Calculated properties

- HoCoGa$_5$ (No. 123), interstitial H ($\mathrm{H_{i}}$): r²SCAN (remark: 4f moments left out) binding energy of one added H atom -0.61 eV, volume that one added H atom takes up 3.4 Å³, change of the cell's net moment with one H atom added 0.00 μB
- MnZr(BO$_3$)$_2$ (No. 148), interstitial H ($\mathrm{H_{i}}$): r2SCAN+U binding energy of one added H atom -2.63 eV, volume that one added H atom takes up 7.3 Å³, change of the cell's net moment with one H atom added 1 μB
- Ni$_2$BeGe (No. 225), interstitial H ($\mathrm{H_{i}}$): r²SCAN binding energy of one added H atom -1.25 eV, volume that one added H atom takes up 4.1 Å³, change of the cell's net moment with one H atom added 0.00 μB
- Re$_3$Al$_2$Si$_4$ (No. 12), interstitial H ($\mathrm{H_{i}}$): GGA-PBEsol binding energy of one added H atom -1.26 eV, volume that one added H atom takes up 5.2 Å³, change of the cell's net moment with one H atom added 0.00 μB
- PdIn (No. 221), interstitial H ($\mathrm{H_{i}}$): r²SCAN binding energy of one added H atom -0.92 eV, volume that one added H atom takes up 5.2 Å³, change of the cell's net moment with one H atom added 0.00 μB
- Hf$_5$Zr$_6$N$_{15}$ (No. 12), interstitial H ($\mathrm{H_{i}}$): r²SCAN binding energy of one added H atom 2.02 eV, volume that one added H atom takes up 1.8 Å³, change of the cell's net moment with one H atom added 0.00 μB
- Au$_4$Cd$_2$In (No. 139), interstitial H ($\mathrm{H_{i}}$): r²SCAN binding energy of one added H atom -0.65 eV, volume that one added H atom takes up 10.3 Å³, change of the cell's net moment with one H atom added 0.00 μB
- FeCo$_2$Si$_3$ (No. 65), interstitial H ($\mathrm{H_{i}}$): r²SCAN binding energy of one added H atom -1.66 eV, volume that one added H atom takes up 4.4 Å³, change of the cell's net moment with one H atom added 0.71 μB